Calculated properties

crystal; space group; theory; frequency of the lowest Γ-point optical mode (negative values denote imaginary frequencies) [cm⁻¹]
Ni₃PtCo₂; R3̄m; EAM (force field); 78.87